Simulation summary

C11H8ClN3O (space group P-1); r2SCAN+rVV10; closest H–N contact distance: 1.02 Å; closest C–H contact distance: 1.08 Å; closest C–O contact distance: 1.23 Å; closest C–N contact distance: 1.33 Å; closest C–C contact distance: 1.39 Å; closest C–Cl contact distance: 1.74 Å